r2SCAN+rVV10 gives Th$_2$Ba$_2$LiONF$_8$ [No. 119] a magnetic moment of 0.0 μB/atom.
r2SCAN+rVV10 predicts that Ga$_3$HgMgAs$_3$Se$_2$ [No. 8] has a magnetic moment of 0.0 μB/atom.
optB86b-vdW gives NbBr$_2$ [No. 87] (remark: the magnetic order is undecided) a magnetic moment of 0.1 μB/atom.
DFT (r2SCAN) gives Mg2Zr5O12 [P-1] a magnetic moment of 0.0 μB/atom.